{"compound": "HfTi2Sn", "space_group": "Cmcm", "system": "Mössbauer hyperfine parameters of 119Sn", "method": "r2SCAN meta-GGA", "Sn IS vs. CaSnO3 or SnO2 [mm/s]": 1.63, "nuclear quadrupole splitting of Sn [mm/s]": 0.07, "main component Vzz of the EFG tensor at Sn [×10²¹ V/m²]": -0.86, "quadrupole asymmetry parameter for tin": 0.11}
{"compound": "SrPdAgSb2", "space_group": "I-4m2", "method": "r2SCAN+rVV10", "ρλ along the worst axis [×10⁻¹⁶ Ω m²]": 23.7}
{"compound": "Hf7TiO16", "space_group": "P1", "method": "HSE06 hybrid DFT", "calculated bandgap energy [eV]": 4.75}
{"compound": "La2Pt6SnSi", "space_group": "Pmmn", "system": "Mössbauer hyperfine parameters of 119Sn", "method": "r2SCAN meta-GGA", "Sn IS vs. CaSnO3 or SnO2 [mm/s]": 1.56, "nuclear quadrupole splitting of Sn [mm/s]": -0.53, "main component Vzz of the EFG tensor at Sn [×10²¹ V/m²]": 6.24, "quadrupole asymmetry parameter for tin": 0.37}